DFT results

We ran r2SCAN on Fe on Al's site at the threading edge (a-type) dislocation in AlN [P63mc] (Burgers vector 1/3⟨11-20⟩, line along [0001], glide plane (1-100), core structure: 4 ring, one defect per 10.0 Å of line) and found that its shortest interatomic distance from Fe in the bulk crystal (charge state 0) is 1.96 Å, its Löwdin charge of Fe in the bulk, charge state 0 is 1.58 e, its local magnetic moment of Fe in the bulk host, charge state 0 (Hirshfeld partitioning) is 3.89 μ_B and its ΔV_rel (bulk, q = 0) is 2.6 Å3.
When Fe on Ga's site at the threading screw (c-type) dislocation in GaN [P63mc] (b = [0001], line direction [0001], lowest-energy core found, one defect every 10.4 Å along the line) is calculated with r2SCAN (remark: an electronic state is unsure), the shortest interatomic distance to Fe at the core in charge state +1 is 1.86 Å, the Loewdin partial charge of the iron atom at the dislocation core, for overall defect charge +1 is 1.27 e, the Hirshfeld moment on the Fe atom at the dislocation core (q = +1) is 3.28 μ_B, the separation between the most favourable binding site and the centre of the dislocation core in charge state +1 is 1.7 Å and the excess Voronoi volume, in the undecorated dislocation core, of the lowest-energy site for defect charge +1 is 7.6 %.